Simulation summary

1. AlAsIn3PSb2 (#8): PBEsol isotropic aggregate VP 4.134 km s⁻¹, polycrystalline transverse sound velocity 2.244 km s⁻¹, elastic-constant Debye temperature TD 242.6 K